DFT results

At the r2SCAN+U level, FeSnO₄H (Pmc2₁, #26) shows a theoretical density of 5.25 g cm⁻³ and an energy above the lowest-energy combination of other phases of 87 meV per atom.